Calculated properties

K2NiRh3F12 (R-3m) / r2SCAN+U / magnetic polarization J: 0.041 T / spin polarization of the density of states at the Fermi level: -100 %
orthorhombic Au3Sn2 (Fdd2) / DFT-r2SCAN / imaginary dielectric function ε2 (interband only) at 3 eV: 9.4 / imaginary dielectric function ε2 (interband only) at 5 eV: 4.7
orthorhombic MgSb2 (Immm) / r2SCAN+rVV10 / volume per atom: 26 Å^3/atom
cubic F6TlU (Fm-3m) / r2SCAN+U / magnetic polarization J: 0.051 T
K2AgSbS4 (Pnn2) / DFT-HSE06 / computed bandgap: 2.2 eV
monoclinic CFe2MnSn (C2/m) / DFT-r2SCAN / elastic constant C11: 234 GPa / elastic constant C12: 101 GPa / elastic constant C13: 57.9 GPa / elastic constant C22: 256 GPa / elastic constant C23: 60.1 GPa / elastic constant C33: 247 GPa
BaZn(SeO3)2 (P21/c) / DFT-r2SCAN / average Ba Bader charge: 1.70 e / average Zn Bader charge: 1.37 e / average Se Bader charge: 2.02 e / average O Bader charge: -1.18 e
tetragonal Re4RhTi5 (P4/mmm) / DFT-r2SCAN / imaginary dielectric function ε2 (interband only) at 0.5 eV: 105 / imaginary dielectric function ε2 (interband only) at 0.75 eV: 44 / imaginary dielectric function ε2 (interband only) at 1 eV: 52 / imaginary dielectric function ε2 (interband only) at 1.25 eV: 27 / imaginary dielectric function ε2 (interband only) at 1.5 eV: 22 / imaginary dielectric function ε2 (interband only) at 2 eV: 22
tetragonal F5NaORb2V (I4mm) / r2SCAN+U / computed Eg^dir: 2.34 eV
Fe3RuRh12 (P4/mmm) / DFT-r2SCAN / average Fe Bader charge: 0.78 e / average Ru Bader charge: 0.25 e / average Rh Bader charge: -0.21 e
tetragonal As3Ca2MgNi4 (P-4m2) / DFT-r2SCAN / elastic constant C11: 168 GPa / elastic constant C12: 46.9 GPa / elastic constant C13: 86.1 GPa / elastic constant C33: 147 GPa / elastic constant C44: 45.3 GPa / elastic constant C66: 42.5 GPa
monoclinic AlGa2Sr3 (P21/c) / DFT-r2SCAN / (ρλ)_max (worst transport axis): 61.8 ×10⁻¹⁶ Ω m²
monoclinic KOSbSe (Cc) / r2SCAN+rVV10 / Sb–O nearest-neighbor distance: 2.00 Å / Sb–Se nearest-neighbor distance: 2.58 Å / K–O nearest-neighbor distance: 2.67 Å
monoclinic AsSbTe3 (C2/m) / r2SCAN+SOC / valence-band spin splitting Δv: 0.00 meV / linear-in-k valence-band spin-splitting parameter: 0.00 eV Å / spin-orbit-induced spin splitting in the conduction band: 0.00 meV / spin-splitting coefficient α for conduction electrons: 0.00 eV Å
orthorhombic BaNdS6Sn2 (Pmc21) / DFT-r2SCAN / splitting of the top two valence bands: 0.00 eV
orthorhombic C8H4ClNO2 (Pna21) / r2SCAN+rVV10 / principal EFG component Vzz at the N site: -6.48 ×10²¹ V/m² / quadrupole asymmetry parameter for nitrogen: 0.33 / magnitude of e²qQ/h at the N site: 3.20 MHz / maximum nitrogen nuclear quadrupole resonance (NQR) frequency: 2.67 MHz / principal EFG component Vzz at the Cl site: 35.1 ×10²¹ V/m² / quadrupole asymmetry parameter for chlorine: 0.14
orthorhombic CaF6Sr2 (Immm) / r2SCAN shifted to the HSE06 gap / threshold energy for direct absorption of 1 per micrometer: 9.27 eV / computed optical absorption onset relative to Eg: 0.20 eV / threshold energy for direct absorption of 10 per micrometer: 9.79 eV / absorption coefficient at 589 nm from direct transitions: 0.00 per μm / limiting efficiency of a 0.5-micrometre-thick solar cell based on the direct absorption spectrum: 0.0 %
MnNi14As (P4/mmm) / DFT-r2SCAN / E_form: -0.1 eV/atom
orthorhombic Mg2ScSn3 (Cmmm) / DFT-r2SCAN / width of the photon-energy range with hyperbolic dispersion: 0.00 eV / absorptive part ε2 of the interband dielectric function averaged from 800 to 2500 nm: 46
tetragonal BaNO2Ta (P4/mmm) / DFT-r2SCAN / splitting of the top two valence bands: 0.20 eV
orthorhombic Cs2PdSb2 (Cmcm) / r2SCAN+rVV10 / splitting of the top two valence bands: 0.00 eV
monoclinic CoGeLaSi (P21/m) / DFT-r2SCAN / Fermi-level density of states: 0.44 per eV per atom
orthorhombic Al6MgNi5 (Cmmm) / DFT-r2SCAN / R(450 nm): 53 % / R(550 nm): 51 % / R(633 nm): 49 % / R(650 nm): 49 %
cubic AuNV3 (Pm-3m) / DFT-r2SCAN / ⟨V_Bader⟩(V): 10.0 Å³ / ⟨V_Bader⟩(Au): 23.8 Å³ / ⟨V_Bader⟩(N): 10.0 Å³
YCoP (P63/mmc) / DFT-r2SCAN / 4d-projected local density of states at the Fermi level per eV per yttrium atom: 0.45 / 3d-projected local density of states at the Fermi level per eV per cobalt atom: 0.84 / 3p-projected local density of states at the Fermi level per eV per phosphorus atom: 0.25
rhombohedral BrCl2MnRb (R-3m) / DFT-HSE06 / computed Eg^dir: 5.11 eV
triclinic Hf2N2O (P1) / r2SCAN shifted to the HSE06 gap / 589 nm refractive index along an indicatrix axis inclined at 53° to a: 2.55 / refractive index at 589 nm in a direction 40° from the b axis: 2.58 / refractive index at 39° from [001] at a wavelength of 589 nm: 2.59
monoclinic NaO6Pr2Ru (P21/c) / DFT-r2SCAN / elastic constant C46: -0.9 GPa
tetragonal GaGePt4 (P4/mmm) / DFT-r2SCAN / ε1 at 633 nm: -6.6 / imaginary dielectric function ε2(633 nm): 23
rhombohedral Bi2CHf2 (R-3m) / r2SCAN+rVV10 / width of the photon-energy range with hyperbolic dispersion: 0.35 eV / absorptive part ε2 of the interband dielectric function averaged from 800 to 2500 nm: 18
tetragonal Cl2InK (P4/mmm) / DFT-HSE06 / computed Eg^dir: 2.21 eV / computed band-gap energy (incl. SOC): 2.17 eV
monoclinic Bi3Cr2FeO12 (C2/c) / DFT-HSE06 / computed bandgap: 2.8 eV